Calculations on AsAu2Ba2Sn (P-6m2, no. 187) with DFT-r2SCAN yield a Sn magnetic moment of 0.05 Bohr magnetons. With r2SCAN+U, we obtain for CuMgO8Se2 (P21/c, no. 14) a V/N of 12.6 Å³ per atom. With r2SCAN+rVV10, we obtain for Cl8H2TlU (P-1, no. 2) a me* of 19.00 m_e. With DFT-r2SCAN, we obtain for Y3Sc3IrSi2 (P-62m) an occupation n_4d per Y atom of 2.1, an EF-referenced center of mass of the occupied Y 4d partial DOS of -1.97 eV, an occupation n_3d per Sc atom of 1.7, an EF-referenced center of mass of the occupied Sc 3d partial DOS of -1.88 eV, an occupation n_5d per Ir atom of 8.0 and an EF-referenced center of mass of the occupied Ir 5d partial DOS of -3.05 eV.